{"formula": "the gas-phase dissociative ionization e⁻ + AlMe2(CH2SiMe3) → AlMe(CH2SiMe3)⁺ (rearranged) + CH3 + 2 e⁻", "xc": "r2SCAN-D4//ωB97X-D3(BJ)", "remark": "not checked against measurements", "thermodynamic energy threshold E_thr at 0 K [eV]": 8.96}
{"formula": "reaction GeCl(NH2)2(g) + e⁻ → GeCl(NH2)⁻(g) + NH2(g)", "xc": "ωB97M-V//ωB97X-D3(BJ)", "remark": "not checked against measurements", "thermodynamic energy threshold E_thr at 0 K [eV]": 0.88}
{"formula": "the gas-phase dissociative ionization e⁻ + InMe(OMe)2 → InMe(OMe)⁺ + OCH3 + 2 e⁻", "xc": "r2SCAN-D4//ωB97X-D3(BJ)", "remark": "not checked against measurements", "thermodynamic energy threshold E_thr at 0 K [eV]": 9.47}
{"formula": "the gas-phase dissociative electron attachment e⁻ + IrCp(CO)(PMe3) → IrCp(PMe3)⁻ + CO", "xc": "ωB97M-V//ωB97X-D3(BJ)", "remark": "not checked against measurements", "thermodynamic energy threshold E_thr at 0 K [eV]": 2.32}